First-principles data

[RPBE//rev-vdW-DF2] SiH2F2* → SiH2F* + F* on Mo(321) (remark: not checked against measurements): ΔE of reaction with adsorbates at infinite separation = -1.13 eV